Computed values

We ran r²SCAN on CuHfSnS4 in Imma, no. 74 and found that its states at Fermi level with spin-orbit coupling is 0.26 per eV per atom.